Formula, System, Theory, Result
Re4 cluster adsorbed on clean MgO(100), most stable structure that is 3D or stands on the surface, r²SCAN+rVV10, shortest Re-Re distance within the cluster 2.27 Å; shortest distance to a surface O atom 2.04 Å; net Bader charge on the cluster -0.37 e; net Hirshfeld spin moment on the cluster 1.7 μB; adhesion energy against the free cluster frozen in this shape (positive if bound) 3.48 eV
a 4-atom Re cluster on Ag(111), lowest flat-lying form, r²SCAN+rVV10, shortest Re-Re distance within the cluster 2.30 Å; shortest distance to a surface Ag atom 2.74 Å; net Bader charge on the cluster 0.36 e; net Hirshfeld spin moment on the cluster 2.5 μB; adhesion energy against the free cluster frozen in this shape (positive if bound) 7.24 eV